DFT results

| compound | system | method | remark | ε_∞ (mean) |
|---|---|---|---|---|
| ZrO2 in the tetragonal P42/nmc phase with 12.5% indium and 12.5% niobium substitution on the cation sublattice | fully relaxed, single Zr24In4Nb4O64 SQS | DFT-HSE06 | not checked against measurements; the tetragonal cell is distorted, and is tetragonal only on average | 4.71 |
| vacancy-compensated Sc-doped Pca2₁ ZrO2, Sc on 12.5% of cation sites and vacancies on 3.12% of O sites | fully relaxed, single Zr28Sc4O62 SQS | DFT-PBEsol | not checked against measurements | 5.39 |
| ZrO2 in the tetragonal P42/nmc phase with 3.12% barium and 6.25% tantalum substitution on the cation sublattice | fully relaxed, single Zr29Ta2BaO64 SQS | DFT-r2SCAN | not checked against measurements; the tetragonal cell is distorted, and is tetragonal only on average | 5.01 |
| vacancy-compensated Ni-doped Pca2₁ HfO2, Ni on 3.12% of cation sites and vacancies on 1.56% of O sites | fully relaxed, single Hf31NiO63 SQS | DFT-r2SCAN | not checked against measurements | 4.68 |
| t-HfO2:Al (P42/nmc) with 6.25% Al on the cation sublattice and 1.56% charge-compensating V_O on the O sublattice | epitaxial constraint: polar phase (111), biaxial strain -3%, orientation of lowest energy for this phase, 1 SQS, Hf30Al2O63 | DFT-r2SCAN | not checked against measurements; the tetragonal cell is distorted, and is tetragonal only on average | 4.51 |
| monoclinic (P21/c) ZrO2 with La on 6.25% of the cation sites, Ce on 3.12% of the cation sites and compensating vacancies on 1.56% of the O sites | stress-free, one quasi-random Zr29La2CeO63 cell | DFT-PBEsol | not checked against measurements | 5.37 |
| tetragonal (P42/nmc) Hf0.5Zr0.5O2 with Zn on 6.25% of the cation sites and compensating vacancies on 3.12% of the O sites | stress-free, one quasi-random Hf15Zr15Zn2O62 cell | DFT-HSE06 | not checked against measurements | 4.50 |
| vacancy-compensated Pb-doped Pca2₁ Hf0.5Zr0.5O2, Pb on 3.12% of cation sites and vacancies on 1.56% of O sites | fully relaxed, single Zr16Hf15PbO63 SQS | DFT (LDA) | not checked against measurements | 5.41 |